Simulation summary

GaCuTi (space group P63/mmc) by DFT-r2SCAN -> theoretical density 6.99 g cm⁻³, energy relative to the most stable decomposition products -27 meV/atom, atomization energy per atom 4.19 eV per atom, DOS at the Fermi level 0.61 per eV per atom
RuNaK2O4 (space group P2/c) by DFT-r2SCAN -> theoretical density 4.01 g cm⁻³, atomization energy per atom 4.07 eV per atom
Au4Mn (space group I4/m) by DFT-r2SCAN -> theoretical density 16.42 g cm⁻³, energy relative to the most stable decomposition products -19 meV/atom, atomization energy per atom 3.58 eV per atom, DOS at the Fermi level 0.29 per eV per atom; vs measured: density 16.7 g/cm³ (ordered tetragonal)
MoCr3Se6 (space group R-3) by DFT-r2SCAN -> theoretical density 5.90 g cm⁻³, energy relative to the most stable decomposition products 77 meV/atom, atomization energy per atom 3.85 eV per atom
Tc3Ge (space group Pm-3m), no spin by DFT-r2SCAN -> theoretical density 10.70 g cm⁻³, atomization energy per atom 5.42 eV per atom, DOS at the Fermi level 1.069 per eV per atom
PbB2O3F2 (space group P31m) by r2SCAN+rVV10 -> theoretical density 6.40 g cm⁻³, energy relative to the most stable decomposition products -22 meV/atom, atomization energy per atom 5.89 eV per atom
La2Cu2I (space group P63/mmc) by DFT-PBE -> theoretical density 6.30 g cm⁻³, atomization energy per atom 3.96 eV per atom, DOS at the Fermi level 0.73 per eV per atom
VAg2LiO4 (space group Pc) by DFT-r2SCAN -> theoretical density 5.31 g cm⁻³, energy relative to the most stable decomposition products 13 meV/atom, atomization energy per atom 4.60 eV per atom
RuFeRa2O6 (space group R3m) by r2SCAN+U -> theoretical density 8.65 g cm⁻³, energy relative to the most stable decomposition products 40 meV/atom
MnSe (space group R32) by DFT-PBE -> theoretical density 5.69 g cm⁻³, atomization energy per atom 3.63 eV per atom; vs measured: MnSe (Fm-3m): density 5.55 g/cm³ (288 K); MnSe (α, Fm-3m): cohesive energy 697.5 kJ/mol, or 3.615 eV per atom (298 K, mass spectrometry)
MnOs3 (space group P63/mmc) by DFT-r2SCAN -> theoretical density 18.71 g cm⁻³, atomization energy per atom 6.93 eV per atom, DOS at the Fermi level 0.574 per eV per atom
AuRh3Eu2 (space group R-3m) by DFT-r2SCAN -> theoretical density 11.80 g cm⁻³, energy relative to the most stable decomposition products 18 meV/atom, atomization energy per atom 4.58 eV per atom, DOS at the Fermi level 1.37 per eV per atom
InAg2Sm (space group Fm-3m) by DFT-r2SCAN -> theoretical density 9.20 g cm⁻³, energy relative to the most stable decomposition products -22 meV/atom, DOS at the Fermi level 0.33 per eV per atom
Cs2LiInCl6 (space group P-3m1) by r2SCAN+rVV10 -> theoretical density 3.59 g cm⁻³, energy relative to the most stable decomposition products -15 meV/atom, atomization energy per atom 3.41 eV per atom
Si5As3H (space group C2/m) by r2SCAN+rVV10 -> theoretical density 3.21 g cm⁻³, energy relative to the most stable decomposition products 24 meV/atom, atomization energy per atom 4.01 eV per atom
Mo2CaNa4S6 (space group C2/m) by DFT-r2SCAN -> theoretical density 2.95 g cm⁻³, atomization energy per atom 3.96 eV per atom
Ti2MgH7 (space group Immm) by DFT-r2SCAN -> theoretical density 3.06 g cm⁻³, atomization energy per atom 3.06 eV per atom, DOS at the Fermi level 0.155 per eV per atom
NbRhSr2O6 (space group P21/m) by DFT-r2SCAN -> theoretical density 6.18 g cm⁻³, energy relative to the most stable decomposition products 26 meV/atom, atomization energy per atom 5.91 eV per atom
Sr2NBr (space group R-3m) by DFT-PBE -> theoretical density 4.47 g cm⁻³, energy relative to the most stable decomposition products -150 meV/atom, atomization energy per atom 3.76 eV per atom
1T-ZrSe2 (space group P-3m1) by DFT-r2SCAN -> theoretical density 5.13 g cm⁻³, energy relative to the most stable decomposition products -145 meV/atom, atomization energy per atom 5.16 eV per atom; vs measured: density 5.47 g/cm³, cohesive energy 5.09 eV per atom (heats of formation)
Fe3O4 (space group Imma) by DFT-r2SCAN -> theoretical density 5.26 g cm⁻³, energy relative to the most stable decomposition products -33 meV/atom, atomization energy per atom 5.26 eV per atom, DOS at the Fermi level 0.34 per eV per atom; vs measured: Fe3O4 (Fd-3m): cohesive energy 3364 kJ/mol (298.15 K, atomisation enthalpy at 298 K); Fe3O4 (magnetite, inverse spinel, Fd-3m): density 5.18 g/cm³
AlNaK2P2 (space group Ibam) by DFT-r2SCAN -> theoretical density 2.09 g cm⁻³, energy relative to the most stable decomposition products -62 meV/atom, atomization energy per atom 2.90 eV per atom; vs measured: AlNaK2P2 (phase not stated): density 2.1 g/cm³ (orthorhombic, X-ray density)
CeReFeB6 (space group Imm2) by DFT-r2SCAN -> theoretical density 8.67 g cm⁻³, energy relative to the most stable decomposition products 52 meV/atom, atomization energy per atom 6.41 eV per atom, DOS at the Fermi level 0.50 per eV per atom
Os2YSi2 (space group I4/mmm) by r2SCAN+rVV10 -> theoretical density 10.54 g cm⁻³, energy relative to the most stable decomposition products -94 meV/atom, atomization energy per atom 7.01 eV per atom, DOS at the Fermi level 0.51 per eV per atom
alpha-PbO2-type SnO2 (space group Pbcn) by DFT-r2SCAN -> theoretical density 7.03 g cm⁻³, energy relative to the most stable decomposition products 17 meV/atom, atomization energy per atom 4.83 eV per atom; vs measured: SnO2 (P42/mnm): cohesive energy 1381.1 kJ/mol (standard enthalpy of atomisation at 298 K); SnO2 (tetragonal, P42/mnm): density 7 g/cm³
MnS2 (space group P21/c) by DFT-r2SCAN -> theoretical density 4.87 g cm⁻³, energy relative to the most stable decomposition products 237 meV/atom, atomization energy per atom 3.59 eV per atom; vs measured: MnS2 (pyrite, Pa-3): density 3.4816 g/cm³ (301 K, X-ray diffraction)
AgYTl4Te4 (space group P21/m) by r2SCAN+rVV10 -> theoretical density 7.62 g cm⁻³, atomization energy per atom 3.32 eV per atom
CsPbO4C (space group C2) by DFT-r2SCAN -> theoretical density 4.14 g cm⁻³, energy relative to the most stable decomposition products 90 meV/atom, atomization energy per atom 4.68 eV per atom
marcasite-type RuSb2 by DFT-r2SCAN -> theoretical density 8.87 g cm⁻³, energy relative to the most stable decomposition products -139 meV/atom, atomization energy per atom 4.08 eV per atom; vs measured: density 9.063 g/cm³ (loellingite, 298 K)
Pu3Cs4O11 (space group C2/m) by DFT-r2SCAN -> theoretical density 6.74 g cm⁻³, energy relative to the most stable decomposition products 2 meV/atom, atomization energy per atom 4.96 eV per atom
HfRbF5 (space group P4/mmm) by DFT-r2SCAN -> theoretical density 4.29 g cm⁻³, energy relative to the most stable decomposition products 70 meV/atom, atomization energy per atom 5.43 eV per atom
IrRhSi (space group Pnma) by DFT-r2SCAN -> theoretical density 13.38 g cm⁻³, atomization energy per atom 6.38 eV per atom, DOS at the Fermi level 0.55 per eV per atom